Simulation summary

At the r2SCAN+rVV10, calibrated level, triclinic MoSbS$_{4}$ (space group P$\bar{1}$, No. 2) (element: Sb) shows an isomer shift of ¹²¹Sb of -1.82 mm/s.